DFT results

Ca2Fe(BO3)2 in P-1 was studied in r2SCAN+U, where its elastic stiffness C24 equals -9.4 GPa, its elastic stiffness C25 equals -7.7 GPa, its elastic stiffness C26 equals -17.6 GPa, its elastic stiffness C34 equals 1.6 GPa, its elastic stiffness C35 equals 10.2 GPa and its elastic stiffness C36 equals -3.4 GPa.